Calculated properties

PET-OMAD-S (machine-learned potential) run on Mo3WS4Te4 (Cm, #8), neutral W antisite on the Te site (W_Te) (site 1 of 4), 24-atom cell, from the pure elements (remark: doubtful: it includes the strain energy of another functional's geometry) finished: formation energy E_f = 4.9 eV